Computed values

With DFT (PBEsol), we obtain for InAuS3 (Cc, #9) (+0.75% biaxial strain in the (001) plane) a conduction-band effective mass of 0.72 m0.
Calculations on CoFe (P-6m2) with DFT (PBE) (remark: doubtful: it includes the strain energy of another functional's geometry) yield a ΔEf of 0.19 eV atom⁻¹.
With PET-MAD-S 1.6 (machine-learned potential), we obtain for Cu6GaAlF12 (R-3m) (remark: without LO-TO splitting) a highest-frequency Γ mode without LO–TO splitting of 606 cm-1.
With DFT (PBE), we obtain for low cristobalite (SiO2) (-0.5% uniaxial strain along [001]) a low-frequency dielectric constant of 4.0. In experiments on unstrained SiO2 (cristobalite, P41212), the static permittivity is 3.81 (ceramic, microwave frequency).
With PBE+D3(BJ), we obtain for LiGaSSe (P3m1, #156) (+1% biaxial strain in the (0001) plane) a strain component in the direction normal to (0001) of -0.467 %.
With DFT (PBEsol), we obtain for Pb2ZrNbO6 (P4/mmm, #123) (+2.4% uniaxial strain along [100]) a cell length c of 4.084 Å, a volumetric mass density of 8.384 g cm⁻³, a mean distance to the closest neighbouring atom of 2.182 Å, a shortest Pb–neighbor distance in the first coordination shell of 2.842 Å, a first-shell Pb bond distance (max.) of 2.962 Å and a mean transverse normal strain of -0.989 %.
Calculations on Al4SbAs3 (Amm2) with DFT (PBE) yield a ΔEf of -0.39 eV atom⁻¹.
With r²SCAN+D3(BJ), we obtain for Al8Te2Se3S3 (Cm) a shortest Al–neighbor distance in the first coordination shell of 2.346 Å and a first-shell Al bond distance (max.) of 2.623 Å.
Calculations on ordered Ta0.75Nb0.25Ru (I4/mmm, #139) (+3.6% uniaxial strain along [001]) with DFT-LDA yield a D(E) averaged from about 0.2 eV below to about 0.2 eV above EF of 0.867 states/eV per atom.
With DFT (PBEsol), we obtain for Sr2HfRuO6 (C2/m, #12) a lattice parameter a of 9.745 Å, a b-axis length of 5.626 Å, a cell length c of 5.674 Å, a volumetric mass density of 7.214 g cm⁻³, a mean distance to the closest neighbouring atom of 2.095 Å and a conventional unit cell angle β of 125.4 deg.
Calculations on Mn3Cu3Sn2 (P-6m2, #187) with DFT (PBEsol) yield an electronic density of states at the Fermi level N(EF) of 0.818 states/eV per atom, a spin polarisation in the vicinity of the Fermi level of -51.27 % and a largest local spin magnetic moment μ_spin of 2.772 μ_B.
With PET-OMAD-S (machine-learned potential), we obtain for Mg4SnN4 (P-43m, #215) (remark: without LO-TO splitting) a highest-frequency Γ mode without LO–TO splitting of 610 cm-1.
Calculations on Zr3Ge3N8 (R3) with HSE06@PBE yield a calculated band gap of 2.19 eV.
Calculations on CaNi2As2 (I4/mmm) with r2SCAN meta-GGA (remark: doubtful: it includes the strain energy of another functional's geometry) yield a ΔEf of -0.72 eV atom⁻¹.
Calculations on Fe9CoPtPd (Pm, #6) with EAM (force field) yield a mean atomic volume of 11.8 Å^3/atom.
With BLYP, we obtain for Ta4CN3 (Cmmm) a D(E) averaged from about 0.2 eV below to about 0.2 eV above EF of 0.342 states/eV per atom.
Calculations on an ultrathin sheet of ordered Mo0.5W0.5S2 with HSEsol yield an EA of 4.03 eV.
With DFT (PBE), we obtain for CoNiSi2 (Pmm2) a net magnetization of 0.08 Bohr magnetons per atom.
Calculations on PbLa3As3S (P-6m2, #187) with MACE-MPA-0 (machine-learned potential) yield a lowest zone-center optical phonon frequency (negative if imaginary) of -26.44 cm-1.
Calculations on Ta4RuS8 (P-3m1, #164) (+3% biaxial strain in the (0001) plane) with revPBE yield a D(E) averaged from about 0.4 eV below to about 0.4 eV above EF of 0.473 states/eV per atom.
With CHGNet 0.3.0 (machine-learned potential), we obtain for ZrNb3C4 (R-3m) (+2% biaxial strain in the (0001) plane, other dimensions held) an E_strained − E_unstrained of 17.81 meV atom⁻¹ and a half-trace of the in-plane stress tensor (compression negative) of 11.32 GPa.
With DFT (PBEsol), we obtain for Ga3P2N (Cc, #9) (-2.4% uniaxial strain along [010]) a calculated smallest valence-to-conduction band gap at the same k-point of 0.979 eV.
Calculations on LiF (Fm-3m) (at 20 GPa) with DFT (PBEsol) (remark: doubtful) yield a hole eff. mass (directional harmonic avg.) of 2.136 m0.
Calculations on Ge2BiSbTe5 (R3m) (-1.5% biaxial strain in the (0001) plane) with DFT-LDA yield a calculated band gap of 0.00 eV.
With DFT (PBEsol), we obtain for LiSrN (P4_2/mmc, #131) an elastic stiffness constant C33 of 115.3 GPa, an elastic stiffness constant C44 of 26.56 GPa, a ν (Hill average) of 0.280, an aggregate compressional wave velocity VP of 5.443 km/s, a shear sound speed (polycrystalline) of 3.010 km/s and a Debye temperature from elastic constants of 382.3 K.
Calculations on Ag3CuI4 (R-3m, #166) with GFN1-xTB (tight binding) yield an elastic stiffness constant C33 of 82.68 GPa and an elastic stiffness constant C44 of 23.78 GPa.
Calculations on VSnAs2Cl2 (P2/m, #10) (at 1 GPa) with rVV10 yield a net magnetization of 0.14 Bohr magnetons per atom.
With rigid-ion Morse (force field), we obtain for BaSrTi2O6 (P4/mmm, #123) (+1.2% biaxial strain in the (100) plane) an E_strained − E_unstrained of 2.419 meV atom⁻¹ and a half-trace of the in-plane stress tensor (compression negative) of 2.554 GPa.
With PET-MAD-S 1.6 (machine-learned potential), we obtain for Pb2SiC2 (R3m, #160) (remark: doubtful: it relaxed to a cell whose proportions differ from the given one's by over 8%) a mean atomic volume of 21.3 Å^3/atom.
Calculations on LiZnSb (P63mc) (-2.4% uniaxial strain along [010]) with DFT-LDA yield a conduction-band effective mass of 0.33 m0.
With MACE-MPA-0+D3(BJ) (machine-learned potential), we obtain for SnSi7C8 (Cm) a mean atomic volume of 11.0 Å^3/atom.
Calculations on PbCdSe2 (R-3m, #166) with r2SCAN meta-GGA yield a hole eff. mass (directional harmonic avg.) of 0.470 m0.